Simulation summary

## BaBr2F8 (#82), Cl_{F} (site 2 of 4), on 1 of 32 sublattice sites
DFT-LDA results
remark: doubtful: it includes the strain energy of another functional's geometry
substitutional energy: 1.96 eV